* monoclinic Nb$_{7}$Zn$_{16}$PN$_{24}$ in Pm, monoclinic: r2SCANh formation energy from the elements -0.62 eV/atom
* chalcopyrite zinc silicon diarsenide in I$\bar{4}$2d, tetragonal: DFT-r2SCAN V/N 21.5 Å³ per atom
* hexagonal Au$_{2}$Ba(10$\bar{1}$1) slab in P6/mmm, hexagonal: DFT-r2SCAN electron work function 2.83 eV
* monoclinic NbNdCa$_{2}$O$_{6}$ in Pc, monoclinic: DFT-r2SCAN (remark: 4f levels left out) calculated energy band gap 4.17 eV
* orthorhombic ZnHf$_{3}$N(130) slab in Cmcm, orthorhombic: DFT-r2SCAN adsorption energy of intact H$_{2}$ (r²SCAN) -0.39 eV
* MoPt3Si4 in Pnma, (118) surface: DFT-r2SCAN electron work function 4.89 eV
* monoclinic AlSrSiN$_{3}$ in Cc, monoclinic: DFT-r2SCAN ρ$_{calc}$ 4.18 g cm⁻³, energy above the convex hull of competing phases 5 meV atom⁻¹, E$_{coh}$ 5.54 eV/atom [experimental value: AlSrSiN3 (orthorhombic, Cmc21): density = 4.145 g/cm³ (calculated from X-ray cell)]
* CaPtGe in Pnma: DFT-r2SCAN calculated energy band gap 0.00 eV
* β-chromic arsenate: r2SCAN+rVV10 formation energy from the elements -1.82 eV/atom [experimental value: CrAsO4 (phase not stated): formation enthalpy = -1062.1 kJ/mol (298.15 K)]
* tetragonal Pd$_{6}$CrTe$_{2}$ in I$\bar{4}$m2, tetragonal: DFT-r2SCAN ρ$_{calc}$ 9.12 g cm⁻³, energy above the convex hull of competing phases 75 meV atom⁻¹, E$_{coh}$ 3.84 eV/atom, total density of states (TDOS) at E$_{F}$ 0.81 per eV per atom
* cubic YLa$_{3}$O$_{6}$ in Ia$\bar{3}$, cubic: derived from a search for surface states (r2SCAN) bulk bandgap retention at the surface with a semilocal functional 89 %
* triclinic La$_{2}$TaNbP$_{4}$O$_{24}$S$_{2}$ in P1, triclinic: HSEsol V/N 15.6 Å³ per atom